First-principles data

formula	symmetry	functional	result
BaAg4In2	I4/mcm, no. 140	r2SCAN	Ba-5d N(EF) per eV per Ba atom 0.78; Ag-4d N(EF) per eV per Ag atom 0.068; In-5s N(EF) per eV per In atom 0.057; In-5p N(EF) per eV per In atom 0.81
YbCdGe	P-62m	r2SCAN	elastic stiffness constant C11 112 GPa; elastic stiffness constant C12 35.8 GPa; elastic stiffness constant C13 39.4 GPa; elastic stiffness constant C33 110 GPa; elastic stiffness constant C44 46.0 GPa